Computed values

We ran rMS-RPBEl on triclinic MgGa₂SeS₂Te [P1] and found that its mixing energy relative to MgGa₂Se₃Te and MgGa₂S₃Te in the P1 structure is 1.547 meV atom⁻¹.